DFT results

[GGA-PBEsol] Au₄BaAs₂, slab model of the (100) surface, about 12 Å thick (on the ordered crystal's own axes), with Cu for the outermost Au: mean NN distance = 2.601 Å, thickness d from the bottommost to the topmost atom = 11.16 Å, shortest interatomic distance between a substituted site and the remainder of the film = 2.320 Å
[DFT-LDA] ZnCd₄SeTe₄ in I4̄m2, indium-on-cadmium substitution (next to 4 Te), 1 in 20 (remark: doubtful: it includes the strain energy of another functional's geometry): substitution energy = 0.78 eV